crystal & symmetry & case & method & remark & result \\
\hline
Ca$_7$Tl$_3$N$_2$ (calcium thallium nitride) & Cmmm & r²SCAN geometry, c < a < b setting & HSE06 & - & mean Fermi velocity v$_F$ 6.30 ×10⁵ m/s \\
RhSi & P213 & Rh on Si's site & r²SCAN & - & defect relaxation volume (128-site supercell) 5.7 Å3; net atomic charge of antisite Rh from Bader analysis -0.25 e \\
the reaction HCN* → CH* + N* on Ni(111) & - & - & harmonic transition-state theory on RPBE//rev-vdW-DF2 & - & log10 of the forward rate coefficient in s⁻¹ at 200 °C -0.3; log10 of the forward rate coefficient in s⁻¹ at 300 °C 2.0; log10 of the forward rate coefficient in s⁻¹ at 400 °C 3.6; base-10 logarithm of the per-site reverse rate constant in s⁻¹ at 300 °C and unit coverages 2.8; log10 of the reactive sticking coefficient at 300 °C -7.8 \\
zinc-blende SiGe & F-43m & interstitial H, an ordered alloy, charge -1, atom: Si with 1 H at 1.61 Å and 4 Ge at 2.38 to 2.63 Å, 1.6 Å from the defect & r²SCAN & - & net Bader charge on Si in the ground state 0.86 e; Bader charge difference Δq of Si (defective minus pristine crystal) 0.51 e \\
bare Cu(111) & - & reaction [C4H9S]* + HfCp(NMe2)3 → NMe2* + [C4H9S]Hf(C5H5)(NMe2)2* (HfCp(NMe2)3 = (cyclopentadienyl)tris(dimethylamido)hafnium) at a full inhibitor layer of diethyl sulfide (bound by Et2S → C4H9S* + ½ H2; 2.7 per nm²), 1.48 nm² cell & rev-vdW-DF2//r2SCAN+rVV10 & not checked against measurements & reaction energy with the products still adsorbed, referenced to the separated reactants 1.12 eV \\
gas-phase electron-impact dissociative ionization AsOI$_2$ + e⁻ → O⁺ + AsI$_2$ + 2e⁻ & - & - & ωB97M-V//ωB97X-D3(BJ) & not checked against measurements & thermochemical threshold E$_{th}$(0 K) 17.14 eV \\
β-Si3N4(0001) with 6.0 F and 6.0 NH per nm² & - & recoil ejection of N from the surface, N bonded to 3 Si atoms of the slab and 1.13 Å lower than the highest atom, initial velocity along the outward normal, 1.50 nm² supercell, T = 0 K & r²SCAN & - & mean length of its N-Si bonds to the surface (before the kick) 1.71 Å; Bader charge on the kicked N atom before the kick -2.30 e; average QTAIM charge of the Si atoms directly bonded to it before the impulse 3.13 e \\
a-Si$_2$N$_2$O with mixed termination (1.7 NH$_2$ + 3.4 OH + 3.4 NH per nm²) & - & reaction N-H* + MoOCl4 → N-MoOCl3* + HCl, 1.18 nm² surface unit cell & rev-vdW-DF2//r2SCAN+rVV10 & r2SCAN+rVV10 missed its lab check on barriers; a lower path may exist; its edge-sharing tetrahedra may be unusually reactive; its electronic state is in doubt; one patch of a glass that a learned potential made; other bonds change too; the slab has a lower form & reaction barrier from the adsorbed state 0.83 eV; apparent activation energy relative to the separated reactants -0.13 eV \\
SiO$_2$(101) (α-cristobalite, single SiOH: 4.9 nm⁻²) & - & N atom (in a molecule with no bond to the surface; bonded to 2 N; accepting 2 H bonds from O) of intact adsorbed benzotriazole, adsorbed at a surface density of 0.61 × 10¹⁴ per cm² & r2SCAN ΔSCF on r2SCAN+rVV10 geometries & not checked against measurements & core-level N 1s binding-energy shift (relative to N bonded to 2 N in gaseous benzotriazole) 0.18 eV; initial-state part of the N 1s shift (relative to N bonded to 2 N in gaseous benzotriazole) 0.99 eV; final-state (screening) part of the N 1s shift (relative to N bonded to 2 N in gaseous benzotriazole) -0.81 eV \\
MgCl$_2$(10$\bar{1}$4) slab & - & reaction Mg* + Cl* + iPrOH(g) → Mg(OiPr)* + HCl(g) at a top Mg atom (originally bonded to 5 Cl), surface unit cell of 1.56 nm² & r2SCAN+rVV10 & not checked against measurements & energy change on ligand uptake 0.34 eV \\
Mo(110), with half a layer of O in threefold hollows (2×1) & - & surface Mo atom (bonded to 2 O and 10 Mo, and to O of the adsorbate; 1.1 Å below the adsorbate-free surface's top heavy atom) beside intact adsorbed Hf(OMe)4, coverage 0.89 per nm² & PBEsol ΔSCF on r2SCAN+rVV10 geometries & its lab check passed, but had no case like this & Mo 3d5/2 BE (vs. E$_F$, one-point calibration to experiment) 228.28 eV; Mo 3d5/2 binding energy shift relative to the substrate peak 0.38 eV \\
H out-diffusion at the Ru(10$\bar{1}$0) surface & - & H areal density 1.4 nm⁻², from the energetically preferred site 2.15–4.3 Å below the surface to that in the top 2.15 Å & BEEF-vdW on rescaled rev-vdW-DF2 geometries & - & overall activation energy (no ZPE) 0.68 eV \\
fluorosilicate glass (SiOF) with 7% F (modelled as Si36F8O68) & - & one He atom, at one cell's lowest site, centred 3.01 Å from the nearest atom of the undisturbed glass, closest contact He to F 3.01 Å & PBE0-D3(BJ) on r2SCAN+rVV10 geometries & not checked against measurements; the glass is a bond-switching model & incorporation energy relative to the isolated gas species (negative if bound) -0.05 eV \\
amorphous phase of In-Ga-Zn-O with 1:1:2 cation stoichiometry & - & O atom (bonded to 2 In, 1 Ga and 1 Zn; 3.72 Å from the defect) at interstitial H (charge +1; as a hydroxyl; nearest metals Zn at 2.3 Å, In at 2.5 Å, Zn at 2.6 Å, In at 2.7 Å and Zn at 3.2 Å) & LAK on r2SCAN geometries & such values missed their lab check; a learned potential made the glass & ¹⁷O NMR quadrupolar coupling parameter C_Q 2.69 MHz \\
Co–Rb pair (neutral atoms, isolated) & - & pair energy minus the sum of the isolated-atom energies, lowest state found & scalar-relativistic r2SCAN & not checked against measurements; r2SCAN's free Co atom has a configuration that isn't the lowest in CCSD(T) & potential energy of interaction with the atoms 0.9 Å apart 173.9 eV; potential energy of interaction with the atoms 1 Å apart 104.5 eV; potential energy of interaction with the atoms 1.1 Å apart 64.47 eV; potential energy of interaction with the atoms 1.2 Å apart 40.29 eV; potential energy of interaction with the atoms 1.3 Å apart 25.22 eV; potential energy of interaction with the atoms 1.4 Å apart 15.74 eV \\
a-Ta$_2$O$_5$ with a surface OH coverage of 4.7 per nm² & - & tetrakis(dimethylamido)hafnium adsorbed on a full inhibitor layer of butanethiol (bound by BuSH + OH* → C4H9S* + H2O; 3.1 per nm²), less one molecule per cell,, 1.27 nm² surface unit cell & transition-state theory on HSE06-D3(BJ)//r2SCAN+rVV10 & not checked against measurements; one patch of a glass that a learned potential made; the slab has a lower form; with estimated vibrations & Arrhenius activation energy of molecular desorption at 250 °C 1.37 eV; log10(k$_{des}$/s⁻¹) for molecular desorption at 150 °C 7.5; log10(k$_{des}$/s⁻¹) for molecular desorption at 250 °C 10.6; log10(k$_{des}$/s⁻¹) for molecular desorption at 350 °C 12.7 \\